Computed values

WSSe in #156 (-0.75% biaxial strain in the (0001) plane) was studied in rev-vdW-DF2, where its volume per atom equals 19.1 Å3/atom.

Sn2BO3Br in #150 (on the lattice of Pb2BO3Br) was studied in HSE06, where its compression modulus equals 25 GPa.

AlKMg2Te4 in #121 was studied in r2SCAN, where its electron band mass equals 0.22 mₑ.

ZnCd3Mg2S6 in #10 (-2% uniaxial strain along [001]) was studied in PET-OMat-S (machine-learned potential), where its strain-induced change in total energy equals 2.163 meV per atom and its applied uniaxial stress (σ > 0 for tension) equals -1.730 GPa.

Within MACE-MPA-0 (machine-learned potential), Fe5Co4Pt in P4/mmm is found to have a Voigt–Reuss–Hill shear modulus of 81.46 GPa, a modulus of elasticity (Hill average) of 215.9 GPa, a C11 of 278.6 GPa, a C12 of 142.2 GPa, a C13 of 190.1 GPa and a C33 of 254.1 GPa.

Within r2SCAN, HgMg4Te5 in #166 is found to have a reflectance (589 nm) of 35.32 %, an index of refraction n for 589 nm light of 3.721, an imaginary refractive index (589 nm) of 0.851, an index of refraction n for 193 nm light of 1.643 and an imaginary refractive index (193 nm) of 2.491.

Within TM, Ni7Nb in #225 is found to have an electronic DOS in a window of about ±0.2 eV centered on the Fermi energy of 1.055 states/eV per atom, a spin polarisation of the electronic states near the Fermi level of -53.75 % and a highest spin moment of any atom of 0.846 Bohr magnetons.

Within HSE06, AlAgZr in #189 is found to have a ΔHf of -0.26 eV per atom.

MgHg2SSe2 in Cmc21 was studied in HSE06, where its electron band mass equals 0.12 mₑ.

LaBaNaBr6 in #143 was studied in r2SCAN (remark: doubtful), where its directional harmonic mean hole mass ⟨1/mh*⟩⁻¹ equals 0.916 mₑ.

AgCuC8P6 in #8 was studied in rev-vdW-DF2, where its ΔHf equals 0.90 eV per atom.

Within PBEsol, Zn2PbSe4 in I-42m is found to have a ΔHf of -0.39 eV per atom.